First-principles data

r²SCAN gives the neutral point defect $\mathrm{v_{Ti}}$ in PbTi$_{3}$O$_{7}$ in #11 (Wyckoff 2e, x = 0.69, y = 0.25, z = 0.57, titanium-rich growth conditions) an energy of formation with atoms fixed at their unrelaxed positions of 16.90 eV and a total magnetic moment change ΔM of 2 μ_B.
r²SCAN gives the neutral point defect $\mathrm{v_{Hf}}$ in HfTi$_{5}$N$_{5}$ in #12 (Hf-rich growth conditions) an energy of formation with atoms fixed at their unrelaxed positions of 4.76 eV.
r²SCAN gives the neutral point defect $\mathrm{v_{Mn}}$ in B2 MnNi in #221 (Mn-rich growth conditions) an energy of formation with atoms fixed at their unrelaxed positions of 2.12 eV and a total magnetic moment change ΔM of -4.4 μ_B.
r²SCAN predicts that the neutral point defect $\mathrm{v_{Si}}$ in Zr$_{2}$Cr$_{4}$Si$_{5}$ in #72 (Si-rich chemical potentials, position 8j, (x, y, z) = (0.07, 0.56, 0)) has an energy of formation with atoms fixed at their unrelaxed positions of 2.20 eV and a total magnetic moment change ΔM of 0.5 μ_B.